First-principles data

compound & symmetry & theory & result \\
\hline
NbWFe$_{4}$ & P-3m1 & r²SCAN & nearest-neighbour spacing d(Fe–Fe) 2.38 Å; W–Fe nearest-neighbor distance 2.74 Å; Nb–Fe nearest-neighbor distance 2.82 Å \\
Ag$_{7}$VF$_{12}$ & R-3 & HSE & theoretical energy gap 0.92 eV \\
MnPt$_{9}$Zn$_{2}$ & P4/mmm & r²SCAN & on-site magnetic moment m_Mn 4.02 μB \\
Ca$_{5}$CdSe$_{6}$ & C2/m & r²SCAN+rVV10 & Cd–Se nearest-neighbor distance 2.89 Å; Ca–Se nearest-neighbor distance 2.93 Å \\
ZrTa & P4/nmm & r²SCAN & optical dielectric constant (real part, 633 nm) -9.6; imaginary permittivity ε″ at 633 nm 14 \\
InZr2S4 & P2/m & r²SCAN+rVV10 & per-atom electron population of the occupied In(5s) states 1.8; occupied In 5s band center relative to the Fermi level -3.83 eV; per-atom electron population of the occupied In(5p) states 1.0; per-atom electron population of the occupied Zr(4d) states 2.7; per-atom electron population of the occupied S(3p) states 4.6; occupied S 3p band center relative to the Fermi level -3.95 eV \\
Ba2PdRuO6 & I4/m & r²SCAN & Ba 5d PDOS at E$_{F}$ (states/eV/Ba atom) 0.060; Pd 4d PDOS at E$_{F}$ (states/eV/Pd atom) 0.52; Ru 4d PDOS at E$_{F}$ (states/eV/Ru atom) 0.94; O 2p PDOS at E$_{F}$ (states/eV/O atom) 0.26 \\
Sc$_{6}$Ru$_{2}$Bi & Immm & r²SCAN & 450 nm reflectance 48 %; 550 nm reflectance 50 %; 633 nm reflectance 52 %; 650 nm reflectance 52 % \\
Cs$_{5}$AuBi$_{2}$ & R-3m & HSE & theoretical energy gap 1.06 eV \\
NiAs$_{2}$O$_{6}$ & P-31m & GW (G0W0 from r²SCAN) & theoretical energy gap 4.47 eV \\
Ce2(CN2)NBr & Cmmm & r²SCAN & energy above the hull (EAH) 0.0 meV per atom; E$_{coh}$ per atom 5.94 eV atom⁻¹; crystal density 5.44 g cm⁻³ \\
Rb3Bi3USe8 & R-3m & r²SCAN+rVV10 & E$_{form}$ -1.04 eV atom⁻¹ \\